Computed values

[PBEsol+DMFT] tetragonal CoLiRbSe2 (I-4m2, no. 119) (remark: not the ground state): maximum PM-phase persistent d-shell moment = 2.041 μ_B, maximum short-time (τ = 0) d-shell moment = 2.192 μ_B
[PBEsol+DMFT] tetragonal ordered MnAl0.5Ga0.5 (P4/mmm, no. 123), cell parameters taken from Mn2CuGa: maximum PM-phase persistent d-shell moment = 2.303 μ_B, maximum short-time (τ = 0) d-shell moment = 2.798 μ_B
[PBEsol+DMFT] trigonal Ni2LaMgSb2 (P-3m1, no. 164): maximum PM-phase persistent d-shell moment = 0.070 μ_B, maximum short-time (τ = 0) d-shell moment = 0.911 μ_B, effective mass enhancement = 1.216
[PBEsol+DMFT] WCoNi6 (Fmmm): maximum PM-phase persistent d-shell moment = 0.581 μ_B, maximum short-time (τ = 0) d-shell moment = 1.530 μ_B, effective mass enhancement = 1.747